| formula | functional | remark | activation energy for adatom hopping along the easiest direction [eV] |
|---|---|---|---|
| a single Ru adatom on monolayer MoS2 under 3% of biaxial tension | HSE06//r²SCAN+rVV10 | the same calculation in r2SCAN+rVV10 missed its lab check on barriers; the program warned about an electronic state | 0.773 |
| single manganese atom on the (111) face of nickel | r²SCAN+rVV10 | this method missed its lab check on barriers | 0.075 |
| a single Ru adatom on monolayer 1T-SnS2 | HSE06//r²SCAN+rVV10 | the same calculation in r2SCAN+rVV10 missed its lab check on barriers; functionals disagree on its spin | 2.244 |
| single Cu adatom on Ru(0001) with Sn in a quarter of its top layer | r²SCAN+rVV10 | not checked against measurements; the slab's magnetism may be an artefact; the added element's arrangement is assumed | 0.578 |